| compound | space group | case | functional | result |
|---|---|---|---|---|
| rhombohedral Zr2Ti2C3N(11-20) surface | R-3m, rhombohedral | 7.9 Å film | r²SCAN | DOS near E_F (about ±0.2 eV) 0.270 states/eV per atom |
| rhombohedral Co3Cu(11-20) surface | R-3m, rhombohedral | 4.9 Å film | r²SCAN | DOS near E_F (about ±0.2 eV) 0.725 states/eV per atom; maximum local spin moment 2.089 μ_B |
| SrPd5Bi2 | - | (001) film, about 12 Å thick (on the ordered crystal's own axes), with As for the outermost Bi | SCAN+rVV10 | DOS near E_F (about ±0.2 eV) 0.739 states/eV per atom |
| cubic MgHfPtPd(110) surface | F-43m, cubic | 6.8 Å film | HSE | DOS near E_F (about ±0.2 eV) 0.496 states/eV per atom |
| tetragonal Ta3Ge2(100) surface | P4/mbm, tetragonal | 13.6 Å film | r²SCAN | DOS near E_F (about ±0.2 eV) 0.438 states/eV per atom |
| hexagonal Zr3CoAl3Sn2(10-10) surface | P-62m, hexagonal | 12.1 Å film | GGA-PBEsol | DOS near E_F (about ±0.2 eV) 0.646 states/eV per atom; maximum local spin moment 0.000 μ_B |
| orthorhombic La3Pd(100) surface | Pnma, orthorhombic | 10.8 Å film | TASK | DOS near E_F (about ±0.2 eV) 1.125 states/eV per atom |
| tetragonal Pt3Pd2(110) surface | I4/mmm, tetragonal | 3.9 Å film | rev-vdW-DF2 | DOS near E_F (about ±0.2 eV) 1.856 states/eV per atom |
| tetragonal SrPd2Sb2(100) surface | P4/nmm, tetragonal | 9.3 Å film | HSE | DOS near E_F (about ±0.2 eV) 0.354 states/eV per atom |
| Y2SiSe | I41/amd | - | r2SCAN+SOC | DOS near E_F (about ±0.2 eV) 0.140 states/eV per atom |
| Ni3Ti-type ZrPd3(0001) surface | - | 20.7 Å film | vdW-DF3-opt1 | DOS near E_F (about ±0.2 eV) 0.211 states/eV per atom |
| orthorhombic HfTi2N(100) surface | Cmmm, orthorhombic | 4.6 Å film | r2SCAN+SOC | DOS near E_F (about ±0.2 eV) 1.278 states/eV per atom |
| tetragonal Ti3Cu2(110) surface | I4/mmm, tetragonal | 4.3 Å film | GGA-PBEsol | DOS near E_F (about ±0.2 eV) 0.997 states/eV per atom |
| TiSbSe4 | C2/m | sheet, 1 layer | r2SCAN-L | DOS near E_F (about ±0.2 eV) 0.398 states/eV per atom |
| trigonal MoRhCo2 | P3m1, trigonal | - | SOGGA | DOS near E_F (about ±0.2 eV) 1.082 states/eV per atom; ⟨v_F⟩ 3.060 10⁵ m/s; electron spin polarization in an energy window around E_F -28.30 %; maximum local spin moment 1.744 μ_B |
| tetragonal V3Mo2Rh(101) surface | P4/mmm, tetragonal | 8.6 Å film | BEEF-vdW | DOS near E_F (about ±0.2 eV) 1.055 states/eV per atom |